Q: What does HISS give for Pt$_\text{Ti}$ in rutile TiO$_{2}$ (total spin moment of 1 μB in the +1 charge state and 0 μB in the 0 charge state) (remark: depends on the cell's size; the host also self-traps holes; such values missed their lab check)?
A: The vertical PL energy, valence band hole captured by the defect at q = 0 is 0.05 eV and the E$_{abs}$ for hole photoemission to the valence band from q = +1 (vertical) is 2.11 eV.

Q: What does HSE06 give for the (B$_\text{C}$ + V$_\text{Si}$) complex in 4H-SiC (on a hexagonal Si lattice site and a quasi-cubic C lattice site, total spin moment 0 μB in the +3 charge state and 1 μB in the +2 charge state) (remark: it has rearranged away from the named sites; the spin is unsure; may be a broken-symmetry spin state; one charge is never the lowest (negative U); such energies were too low in their lab check)?
A: The vertical photoluminescence energy for electron capture at charge +3 is 2.16 eV, the vertical defect-to-conduction-band transition energy, initial charge +2 is 2.85 eV, the vertical PL energy, valence band hole captured by the defect at q = +2 is 0.29 eV and the E$_{abs}$ for hole photoemission to the valence band from q = +3 (vertical) is 0.98 eV.

Q: What does DD-r²SCAN give for Ti$_\text{Y}$ in C-type Y$_{2}$O$_{3}$ (at the Y site with 6 O neighbors (average distance 2.28 Å), spin moment 1 μB in the +2 charge state and 0 μB in the +1 charge state, with the +1 charge state in a metastable structure) (remark: such values missed their lab check)?
A: The vertical photoluminescence energy for electron capture at charge +2 is 4.20 eV.

Task: estimate the DD-r²SCAN result for C$_\text{O}$ in HfZrO$_{4}$ (hafnium zirconium oxide) in Pc, no. 7 (O site, CN = 2 Hf + 2 Zr, ⟨d⟩ = 2.19 Å, M = 0 μB (q = +4) and 1 μB (q = +3), metastable geometry for q = +4) (remark: it has rearranged away from the named sites; such values missed their lab check).
Answer: vertical photoluminescence energy for electron capture at charge +4 2.04 eV and vertical defect-to-conduction-band transition energy, initial charge +3 5.09 eV

Task: estimate the DD-r²SCAN result for the (Al$_\text{Hf}$ + Al$_\text{Hf}$) complex in baddeleyite-type HfO$_{2}$ (N↑ − N↓ equivalent to 1 μB at q = -1 and 0 μB at q = -2, higher-lying local minimum at q = -2) (remark: one charge is never the lowest (negative U); the host also self-traps holes; such values missed their lab check).
Answer: vertical PL energy, valence band hole captured by the defect at q = -2 0.48 eV and E$_{abs}$ for hole photoemission to the valence band from q = -1 (vertical) 3.82 eV

Task: estimate the HISS result for K on Al's site in wurtzite AlN in P63mc (net spin 0 μB at charge +2 and 1 μB at charge +1) (remark: the spin is unsure; may be a broken-symmetry spin state; such values missed their lab check).
Answer: vertical photoluminescence energy for electron capture at charge +2 4.62 eV, vertical defect-to-conduction-band transition energy, initial charge +1 6.42 eV, vertical PL energy, valence band hole captured by the defect at q = +1 0.19 eV and E$_{abs}$ for hole photoemission to the valence band from q = +2 (vertical) 2.00 eV

Q: What does HSE06 give for C on O's site in monoclinic ZrO2 in P21/c (on the O site with 3 Zr neighbours at a mean 2.09 Å, net spin 1 μB at charge +5 and 0 μB at charge +4, in a metastable form at charge +4) (remark: it has rearranged away from the named sites; one charge is never the lowest (negative U); such energies were too low in their lab check)?
A: The vertical photoluminescence energy for electron capture at charge +5 is 1.01 eV and the vertical defect-to-conduction-band transition energy, initial charge +4 is 4.37 eV.

Task: estimate the HSE06 result for Be on Ga's site next to a vacancy of Ga in wurtzite GaN in P63mc (net spin 3 μB at charge -1 and 2 μB at charge -2, in a metastable form at charge -2) (remark: the spin is unsure; such energies were too low in their lab check).
Answer: vertical photoluminescence energy for electron capture at charge -1 0.97 eV, vertical defect-to-conduction-band transition energy, initial charge -2 1.98 eV, vertical PL energy, valence band hole captured by the defect at q = -2 1.24 eV and E$_{abs}$ for hole photoemission to the valence band from q = -1 (vertical) 2.24 eV